Simulation summary

r²SCAN with HSE06 band edges + a polaron self-interaction correction gives substitutional hafnium on the aluminum site in ordered In0.25Al0.75P (#215) (an ordered alloy) (remark: spin-orbit coupling matters here, and is left out; less sure for a partly filled d or f shell; the host's gap may be too narrow; this method missed its lab check) a transition level ε(+/0) measured from the VBM of 1.84 eV and a transition level ε(+/0) measured down from the CBM of 0.57 eV.